DFT results

diamond cubic Si (Fd-3m), Ge on Si's site next to interstitial H, charge 0, spin 1/2, about C3v symmetry, nucleus: Si with 1 H at 1.58 Å and 3 Si at 2.32 Å, 3.29 Å from the atom with the most spin / DD-PBE0 on HSE06 geometries (remark: this charge is never the stable one; probably depends on the cell's size; the isotropic part lacks core polarization) / isotropic hyperfine interaction with the ²⁹Si nucleus: -72.0 MHz / anisotropic ²⁹Si hyperfine constant b (A∥ = a + 2b): -16.8 MHz
β-trisilicon tetranitride, v(N)-Mg(Si) pair, charge -2, spin 1/2, on the N site with 3 Si at a mean 1.73 Å, about Cs symmetry, nucleus: Si with 3 N at 1.77 to 1.78 Å, 2.95 Å from the atom with the most spin / HSE06 (remark: the isotropic part lacks core polarization) / isotropic hyperfine interaction with the ²⁹Si nucleus: -712 MHz / anisotropic ²⁹Si hyperfine constant b (A∥ = a + 2b): -33.6 MHz
4H-carborundum, O(i)-B(C) pair, 4H polytype, charge 0, spin 1/2, on the hexagonal site of C, about Cs symmetry, nucleus: Si with 3 C at 1.87 to 1.89 Å and 1 B at 1.89 Å, 1.89 Å from the atom with the most spin, mean of 2 alike / DD-PBE0 on HSE06 geometries (remark: this charge is never the stable one; the isotropic part lacks core polarization) / isotropic hyperfine interaction with the ²⁹Si nucleus: 18.2 MHz / anisotropic ²⁹Si hyperfine constant b (A∥ = a + 2b): 0.95 MHz
α-quartz silicon(IV) oxide, Pt(i) defect, charge -1, spin 1/2, about C1 symmetry, nucleus: Si with 4 O at 1.66 to 1.86 Å and 1 Pt at 2.20 Å, 2.2 Å from the atom with the most spin / HSE06 (remark: this charge is never the stable one; the isotropic part lacks core polarization) / isotropic hyperfine interaction with the ²⁹Si nucleus: -92.4 MHz / anisotropic ²⁹Si hyperfine constant b (A∥ = a + 2b): -6.39 MHz